Calculated properties

crystal; symmetry; case; theory; remark; result; observed
TiAlN2; I-42d; Zn substituting for Al, 1 in 8; r2SCAN; -; "a 4.520 Å; c lattice constant 8.913 Å; mean dopant–neighbour distance over the 4 closest atoms 2.039 Å; ΔV/V (per-atom volumes) 0.779 %"; -
Pb3SnSe4; I4/mmm; (100) surface, 9.1 Å film; r2SCAN; -; "⟨dNN⟩ 2.971 Å; slab thickness d between the centres of the outermost atoms 6.034 Å; minimum interatomic distance 2.897 Å"; -
hexagonal Ga4Pd6Y; P-6m2, hexagonal; cadmium atom occupying a gallium lattice site (9-fold site), 1 out of 12; r2SCAN; -; average DOS within approximately ±0.4 eV of the Fermi level 0.382 states/eV per atom; -
CaMgScIn; F-43m; Zr substituting for Sc, 1 in 8; r2SCAN; -; average DOS within approximately ±0.4 eV of the Fermi level 0.632 states/eV per atom; -
tetragonal Mo3WNb; I4mm, tetragonal; (100) surface plane, film thickness 6.3 Å; r2SCAN; -; average DOS within approximately ±0.2 eV of the Fermi level 0.963 states/eV per atom; -
NaNpCO5; Pmn21; neutral O vacancy (site 1 of 4), 32-atom cell; HSE06; -; "calculated electronic gap between occupied and empty levels 3.697 eV; total magnetization of the cell 8 μ_B; maximum atom-resolved spin moment 1.564 μ_B"; -
polar orthorhombic hafnium dioxide; Pca21, orthorhombic; (110) surface plane, film thickness 3.6 Å; PBEsol; -; calculated minimum vertical band gap 4.220 eV; bulk HfO2 (phase not stated): smallest direct gap 5.9 eV
tetragonal Ga10PdSr2; I4/mmm, tetragonal; sodium atom occupying a strontium lattice site, 1 out of 4; HSE06; -; average DOS within approximately ±0.4 eV of the Fermi level 0.239 states/eV per atom; -
cubic NbSi26C27; F-43m, cubic; -; r2SCAN0; doubtful; maximum atom-resolved spin moment 0.172 μ_B; -
orthorhombic MoW4Nb; Amm2, orthorhombic; (010) surface plane, film thickness 9.5 Å; r2SCAN; -; electron work function 4.24 eV; -
orthorhombic Mo2ZrB4; Immm, orthorhombic; -; PBEsol; -; bulk modulus K 294 GPa; -
rhombohedral Fe2Ru2V3; R-3m, rhombohedral; -; PBEsol; without LO-TO splitting; ω_max(Γ) 268 cm-1; -
LiBaGaP2; C2/m; (100) surface, 21.6 Å film; HSE06; -; valence band maximum below the vacuum level 3.65 eV; -
tetragonal Ga2PdCaGe; I4mm, tetragonal; (100) surface plane, film thickness 4.1 Å; vdW-DF3-opt1; -; electron work function 3.95 eV; -
CsLiPbSe2; C2/m; (010) surface, 9.0 Å film; r2SCAN; -; E_surf 0.21 J/m²; -
tetragonal Pt2CoW; I4/mmm, tetragonal; -; EAM (force field); -; cell volume per atom 14.6 A^3/atom; -
orthorhombic Cd6S5Se; C222, orthorhombic; neutral cadmium vacancy (next to 4 S), 24-site supercell; PBEsol; doubtful: the moment doesn't fit the electron count, so bands are partly filled on this k-mesh; "total magnetization of the cell 0.725 μ_B; maximum atom-resolved spin moment 0.104 μ_B"; -
trigonal MoNbCr2N4; P3m1, trigonal; neutral native nitrogen interstitial, 32-site supercell; r2SCAN+rVV10; doubtful: the cells may be in different spin or electronic states, so their differences needn't come from the stated change; "average DOS within approximately ±0.4 eV of the Fermi level 0.380 states/eV per atom; total magnetization of the cell 8.45 μ_B"; -
cubic ZnSrBaSeO6; F-43m, cubic; -; MACE-MPA-0 (machine-learned potential); -; ΘD (elastic) 439.2 K; -
hexagonal VMo3Se8; P-6m2, hexagonal; neutral molybdenum vacancy (site 1 of 2), 36-site supercell; PBEsol+DMFT; -; "largest local d moment surviving at long times in the paramagnet 0.589 μ_B; maximum equal-time d-shell moment 1.878 μ_B"; -
trigonal Sn2AuCo3; P-3m1, trigonal; (10-10) surface plane, film thickness 3.7 Å; r2SCAN; -; magnetization M 0.98 μB per atom; -
MnVB6; Cm; -; revTPSS; doubtful: it includes the strain energy of another functional's geometry; formation enthalpy -0.40 eV/atom; -
cubic MnMgRb2F6; Fm-3m, cubic; gold atom occupying a magnesium lattice site, 1 out of 4; r2SCAN+rVV10; -; energy of substitution 8.93 eV; -
InGa2AlSe6; C2/c; (110) surface, 8.4 Å film; PBEsol; -; valence band maximum below the vacuum level 5.64 eV; -
monoclinic NiPt2Co3Fe2; C2, monoclinic; lithium atom occupying a nickel lattice site, 1 out of 4; HSE12s; doubtful: the cells may be in different spin or electronic states, so their differences needn't come from the stated change; "average DOS within approximately ±0.4 eV of the Fermi level 0.284 states/eV per atom; spin polarization P close to the Fermi level -26.96 %; total magnetization of the cell 57.02 μ_B; maximum atom-resolved spin moment 3.538 μ_B"; -
orthorhombic RuTaP; Pnma, orthorhombic; neutral ruthenium-on-tantalum antisite, 24-atom simulation cell, with respect to the elemental phases; MACE-MPA-0 (machine-learned potential); -; formation energy E_f 1.20 eV; -
orthorhombic Al4Pt2MoNb; Pmm2, orthorhombic; neutral platinum vacancy (next to 6 Al, 4 Nb and 2 Pt), 32-atom simulation cell, with respect to the elemental phases; HSE06; doubtful: it includes the strain energy of another functional's geometry; formation energy E_f 0.91 eV; -
tetragonal Cs2TeCl4Br2; I4/mmm, tetragonal; -; GW (G0W0@r2SCAN); -; calculated E_gap 4.08 eV; -
cubic GaAgAuSc; F-43m, cubic; -; TM; -; "average DOS within approximately ±0.2 eV of the Fermi level 0.367 states/eV per atom; mean Fermi velocity ⟨vF⟩ 6.412 10⁵ m/s"; -
monoclinic diarsenic trioxide; C2, monoclinic; -; LDA; -; calculated minimum vertical band gap 3.788 eV; As2O3 (monoclinic, P21/c): band gap 4.0 eV
monoclinic NiPt5Ge3; Cm, monoclinic; neutral germanium-on-platinum antisite (site 3 of 3), 27-site supercell; PBEsol; -; average DOS within approximately ±0.4 eV of the Fermi level 0.280 states/eV per atom; -
orthorhombic Zn3AuCa; Cmcm, orthorhombic; (110) surface plane, film thickness 5.1 Å; r2SCAN; doubtful; electron work function 3.68 eV; -